r2SCAN+rVV10 predicts that monoclinic AsBrO (space group C2) has an electron effective mass along [10−1] of 0.26 m_0, a me* along b of 1.8 m_0 and an electron effective mass at 27° from the normal to the ab plane of 2.4 m_0.
r2SCAN+rVV10 gives orthorhombic AgScSe4U (space group Imma) an electron effective mass me* along the c direction of 3.8 m_0, a me* along b of 5.5 m_0 and an electron effective mass along a of 7.2 m_0.
DFT (r2SCAN) predicts that monoclinic Ag5Cl6Na (space group C2/m) has an electron effective mass at 2° from [101] of 0.31 m_0, an electron effective mass along [10−1] of 0.32 m_0 and a me* along b of 0.32 m_0.
r2SCAN+rVV10 gives monoclinic Ag2Se4Tl2U (space group C2/m) an electron effective mass at 14° from the normal to the ab plane of 2.8 m_0, a me* along b of 3.8 m_0 and an effective electron mass at 14° to the a direction of 6.0 m_0.